DFT results

formula & space group & method & result \\
\hline
monoclinic BaAgCrSe$_3$ & P2$_1$/m, monoclinic & DFT (r2SCAN) & stiffness matrix element C$_{11}$ 67.2 GPa; stiffness matrix element C$_{12}$ 30.6 GPa; stiffness matrix element C$_{13}$ 40.8 GPa; stiffness matrix element C$_{22}$ 100 GPa; stiffness matrix element C$_{23}$ 35.1 GPa; stiffness matrix element C$_{33}$ 85.5 GPa \\
triclinic NaInMo$_2$O$_8$ & P-1, triclinic & DFT (r2SCAN) & shear elastic modulus 15.1 GPa; Young's modulus of elasticity 39.8 GPa; Poisson's ratio ν 0.32; ρ 4.03 g/cm3; inverse volume compressibility 27.9 GPa; universal elastic anisotropy index 5.9 \\